According to r2SCAN, diffusion of the pair of substitutional W and a vacancy on Si sites along the (110) twin boundary in MnP-type NiSi (remark: not checked against measurements) has an E_segr vs the same defect in bulk NiSi (<0 = bound) of -1.83 eV.